DFT results

[r2SCAN+rVV10] LuCu [Pnma]: density = 10.18 g/cm³, energy above competing phases = 16 meV/atom, cohesive energy = 4.62 eV/atom, states at Fermi level = 0.65 per eV per atom
[r2SCAN+rVV10] La3Bi2Te3 [No. 193]: density = 7.65 g/cm³, energy above competing phases = 150 meV/atom, cohesive energy = 4.57 eV/atom, states at Fermi level = 0.88 per eV per atom